Computed values

Formula, Symmetry, Case, Functional, Remark, Result
Ca₂LaMg₃, P4/mmm, "Mg_{La}⁰, 72-atom cell", r2SCAN+D3(BJ), -, density of states within about 0.4 eV of the Fermi level 0.853 states/eV per atom
GdNi₇O₁₂, Im-3, "Zn_{Ni} (6-fold site), 1 in 14", DFT-PBEsol, -, density of states within about 0.4 eV of the Fermi level 0.599 states/eV per atom; spin polarisation near the Fermi level -23.58 %; net spin moment of the cell 20.98 μB; largest spin moment on one atom 6.894 μB
Hg₄Ni, Im-3m, "V_{Ni}⁰, 25-atom cell", BEEF-vdW, -, density of states within about 0.4 eV of the Fermi level 0.384 states/eV per atom
Hf₆N₅, C2/m, -, DFT (r2SCAN), -, density of states within about 0.4 eV of the Fermi level 0.332 states/eV per atom
Y4Ni2InSn4, P-1, "neutral In interstitial, 33-atom cell", AM05, -, density of states within about 0.4 eV of the Fermi level 0.529 states/eV per atom
B₂Fe₂Gd, I4/mmm, -, DFT (r2SCAN), -, density of states within about 0.4 eV of the Fermi level 0.569 states/eV per atom; spin polarisation near the Fermi level -43.35 %; largest spin moment on one atom 6.832 μB
CaSb₃, C2/m, "Ca_{Sb}⁰ (3-fold site), 32-atom cell", DFT (r2SCAN), -, density of states within about 0.4 eV of the Fermi level 0.223 states/eV per atom
Hf₃STe₅, P3m1, "Se_{Te} (site 5 of 5), 1 in 20", rVV10, -, density of states within about 0.4 eV of the Fermi level 0.256 states/eV per atom
ZrPt2Si2, P4/nmm, "neutral Zr interstitial, 40-atom cell", DFT (r2SCAN), doubtful, density of states within about 0.4 eV of the Fermi level 0.396 states/eV per atom
MoCr2, Fd-3m, -, r2SCAN-L, -, density of states within about 0.4 eV of the Fermi level 1.335 states/eV per atom
Mg₇Sc, Fm-3m, "V_{Sc}⁰, 64-atom cell", DFT-PBEsol, -, density of states within about 0.4 eV of the Fermi level 0.700 states/eV per atom
C₃In₂N₃Ti₈, P-3m1, "Al_{In}, 25% Al", DFT (r2SCAN), -, density of states within about 0.4 eV of the Fermi level 0.328 states/eV per atom
MnAl6, Cmcm, "Cd substituting for Al (site 1 of 3), 1 in 36", hybrid DFT (HSE06), -, density of states within about 0.4 eV of the Fermi level 0.221 states/eV per atom
Hf₃N₅Zr₂, Cm, -, optB86b-vdW, -, density of states within about 0.4 eV of the Fermi level 0.344 states/eV per atom
CaPPt, P-6m2, "Ag_{Pt}, 25% Ag", vdW-DF3-opt2, -, density of states within about 0.4 eV of the Fermi level 0.361 states/eV per atom
NiSb₅Sn₄, Fmmm, -, DFT-PBEsol, -, density of states within about 0.4 eV of the Fermi level 0.565 states/eV per atom
Ga₄Nb₂Ti, I4/mmm, "Hf_{Ti}, 1 in 4", HSE12, -, density of states within about 0.4 eV of the Fermi level 0.227 states/eV per atom
Ba₆NNa₁₆, Im-3m, "V_{Ba}⁰, 46-atom cell", hybrid DFT (HSE06), -, density of states within about 0.4 eV of the Fermi level 0.627 states/eV per atom
P₂RhRuSr, I-4m2, "K_{Sr}, 1 in 5", DFT (r2SCAN), -, density of states within about 0.4 eV of the Fermi level 0.269 states/eV per atom
NbPd₂, Immm, "In_{Pd}, 1 in 18", hybrid DFT (HSE06), -, density of states within about 0.4 eV of the Fermi level 0.457 states/eV per atom
AlB₂Cr₂ MAB phase, -, -, DFT (LDA), -, density of states within about 0.4 eV of the Fermi level 0.573 states/eV per atom
Pt₂Se₃Te, P1, -, DFT (r2SCAN), -, density of states within about 0.4 eV of the Fermi level 0.271 states/eV per atom
Mo2Re2S7Se, Pm, "neutral Mo vacancy (next to 5 S and 1 Se), 24-atom cell", r2SCAN+D3(BJ), -, density of states within about 0.4 eV of the Fermi level 0.461 states/eV per atom
Cu₄MgSc₂Y, R-3m, -, DFT-PBEsol, -, density of states within about 0.4 eV of the Fermi level 0.670 states/eV per atom
Ba6Pt2Au, P-31m, "neutral Ba vacancy, 27-atom cell", DFT (r2SCAN), doubtful, density of states within about 0.4 eV of the Fermi level 0.624 states/eV per atom
Ba2InReO6, Fm-3m, "Pd substituting for In, 1 in 4", DFT-PBEsol, -, density of states within about 0.4 eV of the Fermi level 0.350 states/eV per atom; spin polarisation near the Fermi level 37.85 %; net spin moment of the cell 4.982 μB; largest spin moment on one atom 1.058 μB
Al₃Co₂Cu₄Ti, Amm2, -, DFT-PBEsol, -, density of states within about 0.4 eV of the Fermi level 0.414 states/eV per atom; spin polarisation near the Fermi level 1.00 %; largest spin moment on one atom 0.500 μB; energy of mixing from Ti2CoCu2 and Al2CoCu2 in the I4/mmm structure -41.71 meV/atom
CuLa₂Pd₂, C2/m, "Mn_{Cu}, 1 in 6", DFT-PBEsol, -, density of states within about 0.4 eV of the Fermi level 0.779 states/eV per atom; spin polarisation near the Fermi level -3.79 %; net spin moment of the cell 3.8 μB; largest spin moment on one atom 3.732 μB
Mn₇Nb₆, R-3m, -, DFT-PBEsol, -, density of states within about 0.4 eV of the Fermi level 1.339 states/eV per atom; shear modulus (Hill average) 78.81 GPa; Young's modulus (Hill average) 213.5 GPa; elastic constant C11 366.1 GPa; elastic constant C12 205.9 GPa; elastic constant C13 171.9 GPa
Pt₃Sn₂, Pnma, -, DFT-PBEsol, -, density of states within about 0.4 eV of the Fermi level 0.385 states/eV per atom
Ge₂Ni₃Zr, P6₃/mmc, -, MGGAC, -, density of states within about 0.4 eV of the Fermi level 0.610 states/eV per atom
Y6GaAs2Se3, C2/m, "neutral As-on-Se antisite (site 1 of 2), 36-atom cell", HSE03, -, density of states within about 0.4 eV of the Fermi level 0.237 states/eV per atom